Calculated properties

Compound & Symmetry & Case & Method & Formation energy E_f [eV] \\
\hline
tetragonal platinum nickel silicide (PtNi3Si2) & P4mm & neutral v_Si (next to 8 Ni and 1 Pt), 24-atom cell, from the pure elements & DFT-r2SCAN & 3.2 \\
cubic Sc-Ti-Ir-Ni compound ScTiIrNi & F-43m & neutral Sc_Ir, 32-atom cell, from the pure elements & MACE-MPA-0 (machine-learned potential) & 3.0 \\